gaseous AlF(C2H5)2 was studied in r2SCAN+rVV10, where its dimerisation energy per dimer, negative if bound equals -2.04 eV.

gaseous InI3 was studied in ωB97M-V//r2SCAN+rVV10 (remark: only r2SCAN+rVV10 has a lab check's verdict), where its dimerisation energy per dimer, negative if bound equals -1.07 eV.